Computed values

monoclinic Pb4CdTe3Se2 in C2/m by GFN1-xTB (tight binding) (remark: doubtful: the cell and its end members may not have kept one structure) -> energy of mixing from Pb4CdTe5 and Pb4CdSe5 in the I4/m structure 12.86 meV/atom